Simulation summary

HSE06 run on monoclinic ZrO₂ (#14), Ge_Zr-Hf_Zr pair, charge +1, spin 1/2, about C1 symmetry, nucleus: Zr with 7 O at 2.03 to 2.22 Å, 2.22 Å from the atom with the most spin finished: quadrupole coupling eQVzz/h of ⁹¹Zr = -35.8 MHz, field-gradient asymmetry η = 0.09, net spin on the atom (in its Voronoi cell) = -0.011 electrons, net s spin on the atom (in its PAW sphere) = -0.002 electrons, net p spin on the atom (in its PAW sphere) = -0.001 electrons, net d spin on the atom (in its PAW sphere) = -0.008 electrons
DD-PBE0 on HSE06 geometries run on HfZrO₄ (#7), Si_Hf-W_Hf pair, polar orthorhombic phase, Hf and Zr in alternate (001) planes, charge 0, spin 1, about C1 symmetry, nucleus: Zr with 7 O at 2.11 to 2.30 Å, 3.36 Å from the atom with the most spin (remark: not checked against measurements) finished: quadrupole coupling eQVzz/h of ⁹¹Zr = -40.9 MHz